Computed values

## monoclinic hafnium oxide [P21/c, #14], (S_O + S_O) complex, charge -1, spin 1/2, on the O site with 3 Hf at a mean 2.08 Å and the O site with 3 Hf at a mean 2.08 Å, about C1 symmetry, nucleus: S with 4 Hf at 2.40 to 3.09 Å and 1 O at 2.72 Å, part of the defect, 2.41 Å from the atom with the most spin
hybrid DFT (HSE06) results
remark: the isotropic part lacks core polarization
isotropic ³³S hyperfine coupling a: 2.20 MHz
axial ³³S hyperfine coupling b (A∥ = a + 2b): -0.28 MHz